Calculated properties

As measured, SnO2 (P42/mnm) has a band gap of 3.6 eV (rutile, single crystal). When rutile SnO2 (P42/mnm) is calculated with HSEsol, the calculated smallest valence-to-conduction band gap at the same k-point is 2.643 eV.

We ran HSE06@PBE on Mg3Cd5S7Se (P3m1) (on the lattice of Mg3Zn5S7Se) and found that its calculated smallest valence-to-conduction band gap at the same k-point is 2.472 eV.

When GeSi2O6 (C222, No. 21) (ε_[001] = -1%, uniaxial) is calculated with PBE0@PBE, the calculated smallest valence-to-conduction band gap at the same k-point is 7.047 eV.

When a two-dimensional crystal of CaH2O2 (biaxial strain ε∥ = -3%) is calculated with HSE06@PBE, the calculated smallest valence-to-conduction band gap at the same k-point is 5.360 eV.